Simulation summary

The Co<sub>Hf</sub> defect in orthorhombic rubidium lithium hafnium sulfide RbLiHfS<sub>3</sub> (Cmcm) was studied in r2SCAN with HSE06 band edges, where its E(2+/+) - E<sub>VBM</sub> equals 0.38 eV, its E<sub>CBM</sub> - E(2+/+) equals 2.13 eV, its E(+/0) - E<sub>VBM</sub> equals 0.60 eV, its donor ionization energy (+/0) equals 1.92 eV, its acceptor ionization energy (0/-) equals 0.72 eV and its E<sub>CBM</sub> - E(0/-) equals 1.80 eV.

The (101) surface of CeCu2Ge2 (I4/mmm) (ending in half a plane of Ce over Cu) was studied in r2SCAN meta-GGA, where its directionally averaged tensile surface stress equals 1.0 N/m.